DFT results

Within r²SCAN on HSE06 geometries, the N$_{O}$-H$_{i}$ complex in α-quartz SiO$_{2}$ (charge -1, spin 1/2, about C1 symmetry, nucleus: O with 2 Si at 1.59 to 1.66 Å, 2.58 Å from the atom with the most spin) (remark: this charge is never the stable one) is found to have an eQV_zz/h at the ¹⁷O nucleus of -5.37 MHz and an atomic spin population (Voronoi partitioning) of 0.054 electrons.
The point defect Li$_{Hf}$ in m-HfO$_{2}$ (charge -2, spin 1/2, about C1 symmetry, nucleus: O with 3 Hf at 2.03 to 2.16 Å, 2.8 Å from the atom with the most spin) was studied in r²SCAN on HSE06 geometries (remark: this charge is never the stable one), where its eQV_zz/h at the ¹⁷O nucleus equals -1.05 MHz and its atomic spin population (Voronoi partitioning) equals 0.048 electrons.
Within r²SCAN on HSE06 geometries, Re on Ga's site in InGaZnO4 (P2/m) (Ga and Zn ordered in rows, charge +3, spin 1/2, about Cs symmetry, nucleus: O with 1 Re at 1.81 Å and 2 Zn at 2.11 to 2.12 Å, 1.81 Å from the atom with the most spin) is found to have an eQV_zz/h at the ¹⁷O nucleus of 6.07 MHz and an atomic spin population (Voronoi partitioning) of 0.117 electrons.
Within HSE06, interstitial O in monoclinic ZrO2 (P21/c) (charge -1, spin 1/2, about C1 symmetry, nucleus: O with 3 Zr at 2.05 to 2.16 Å, 2.52 Å from the atom with the most spin) (remark: this charge is never the stable one; the sign means little, as η is near 1) is found to have an eQV_zz/h at the ¹⁷O nucleus of 0.91 MHz and an asymmetry parameter η of 1.